Simulation summary

bare W(110) versus amorphous Si3N4 with 4.3 NH2 and 4.3 NH per nm², initial uptake of SiH3(NSi2H6) after the inhibitor aniline (100 Pa; a full layer wherever it stays), precursor at 10 Pa by transition-state theory on r2SCAN+rVV10 (no better than guessing on published processes) (remark: this method missed its lab check on sticking probabilities; first steps on ideal surfaces, not a film's selectivity; one patch of a glass that a learned potential made; the slab has a lower form; this approach missed its lab check on selectivity; uptake on Si3N4 may be too low; uptake on W(110) is rough) → log10 of the uptake rate on W(110) over that on Si3N4 (150 °C) 9.0, log10 of the uptake rate on W(110) over that on Si3N4 (250 °C) 8.3, log10 of the uptake rate on W(110) over that on Si3N4 (350 °C) 7.8